- the gas-phase ligand exchange Pt(MeCp)(CH3)3 + AlH3 → PtH(CH3)3 + AlH2(MeCp): r2SCAN-D4//ωB97X-D3(BJ) (remark: not checked against measurements) transition-state enthalpy at 298 K (relative to the separated reactants, singlet path, step 1 of 2) -9.7 kJ/mol
- the gas-phase ligand exchange Ir(acac)(CO)2 + SiCl4 → IrCl(CO)2 + SiCl3OC(CH3)(CHC(CH3)(O)), acac: acetylacetonate: PBE0-D3(BJ)//ωB97X-D3(BJ) (remark: not checked against measurements) transition-state enthalpy at 298 K (relative to the separated reactants, singlet path, step 1 of 2) 92.1 kJ/mol